## WSe2 (2H polytype, P63/mmc) containing 6.7×10²⁰ Si atoms per cm³ on 2.08% of its Se lattice sites, bulk van der Waals crystal, ordered neutral dopants, lattice fixed at undoped-host r2SCAN+rVV10 values, 3m site
r2SCAN+rVV10 results
remark: not checked against measurements
avg. NN bond length at the Si atom: 2.504 Å
length of the shortest bond to silicon: 2.399 Å
maximum nearest-neighbor (NN) distance d_max of Si: 2.819 Å
shift of Si away from its nominal lattice site: 0.40 Å
mean undoped-host bond length at the substitution site: 2.533 Å